DFT results

r²SCAN ΔSCF on r²SCAN+rVV10 geometries gives an N atom (in C7H12HfNO2; bonded to 2 C and Hf; accepting an H bond from O) of the adsorbed product of the step O-Hf(C5H5)(NMe2)2* + H2O2 → O-Hf(C5H5)(NMe2)(OOH)* + HNMe2 (earlier: HfCp(NMe2)3 binds at O-H and loses NMe2 as HNMe2) on hydroxylated α-cristobalite SiO2(101) (single silanols, 4.9 OH/nm²) (coverage 0.61 per nm²) (remark: not checked against measurements; the product may have lower forms) a core-level N 1s binding-energy shift (relative to N bonded to 2 C and Hf in gaseous HfCp(NMe2)3) of 0.23 eV, an initial-state part of the N 1s shift (relative to N bonded to 2 C and Hf in gaseous HfCp(NMe2)3) of 0.73 eV and a final-state (screening) part of the N 1s shift (relative to N bonded to 2 C and Hf in gaseous HfCp(NMe2)3) of -0.50 eV.
PBE0-D3(BJ)//ωB97X-D3(BJ) predicts that the AlH2 + F⁻ channel of DEA to gaseous AlH2F (remark: not checked against measurements) has a thermochemical threshold energy at 0 K of 3.30 eV.
RPBE gives Zr migration by the vacancy mechanism in alpha-Ti (space group P63/mmc) (path: the lowest for long-range travel, on Ti's site, paired with a vacancy of Ti) a migration barrier of 0.64 eV.
ωB97M-V//ωB97X-D3(BJ) predicts that the gas-phase dissociative electron attachment e⁻ + ZnEt(NH2) → ZnEt⁻ + NH2 (remark: not checked against measurements) has a thermochemical threshold energy at 0 K of 2.81 eV.